Calculated properties

Within r2SCAN meta-GGA, Rb₂Cu₂OSe [Amm2] (remark: without LO-TO splitting) is found to have an ω_max(Γ) of 603 cm⁻¹.

Within SG4, KGeBi [R3m] (remark: without LO-TO splitting) is found to have an ω_max(Γ) of 194 cm⁻¹.

Sc₂AgSn [Fm3̄m] was studied in rev-vdW-DF2 (remark: without LO-TO splitting), where its ω_max(Γ) equals 210 cm⁻¹.

Within r2SCAN meta-GGA, Ag2SI4 [I4/m] (remark: without LO-TO splitting) is found to have an ω_max(Γ) of 163 cm⁻¹.